{"compound": "GaAl4P2N3", "space_group": "C2", "method": "DFT-LDA", "remark": "doubtful: it includes the strain energy of another functional's geometry", "energy of mixing ΔE_mix (reference states: GaAl4P5 and GaAl4N5, both in space group I-4) [meV per atom]": 160.1}